Q: What does LAK on r2SCAN geometries give for a Ga atom (with a share of the trapped electrons; neighbours O at 1.86, 1.91 and 1.93 Å; nearest metal Zn at 2.54 Å; 1.45 Å from the defect) at an O vacancy (charge 0; the missing O was bonded to 1 In, 1 Ga and 2 Zn; nearest metals Ga at 1.5 Å, Zn at 1.5 Å, In at 2.2 Å, Zn at 2.5 Å and Zn at 3.6 Å) in non-crystalline InGaZnO4 formed by cooling at 3 kelvin per picosecond (remark: such values missed their lab check; a learned potential made the glass; the sign means little, as η is near 1)?
A: The ⁷¹Ga C_Q is -22.3 MHz and the asymmetry parameter η of the electric field gradient tensor is 0.89.